formula	space group	method	energy of formation [eV/atom]
Np₂Co₂In	#127	DFT (r2SCAN)	-0.1
Pd₄SbP	#36	DFT (r2SCAN)	-0.5
InPuBr₄	#15	r2SCAN+U	-1.6
Ni₂SeS₃	#164	r2SCAN+rVV10	-0.3
Rb₂La₂PuO₆	#12	r2SCAN+U	-3.0
TlAuPSe₂S	#12	r2SCAN+rVV10	-0.3
Ti3Ga5	Cmcm	DFT (r2SCAN)	-0.5
SrAsO3	P1	DFT (r2SCAN)	-2.3
CaSnI	R-3m	r2SCAN+rVV10	-1.2
Cu5NiS4	Pmmn	DFT (r2SCAN)	-0.2
La₂Ru	#12	r2SCAN+rVV10	-0.2
Ca₆Ag₅Sn	#71	DFT (r2SCAN)	-0.4
Sc₂HfNi	#63	DFT (r2SCAN)	-0.2
Nb₂Cr₃Ga	#166	DFT (r2SCAN)	0.0
Nb₄Co₂In₅	#10	DFT (r2SCAN)	-0.1
Sr₂Rh₃O₈	#12	DFT (r2SCAN)	-1.7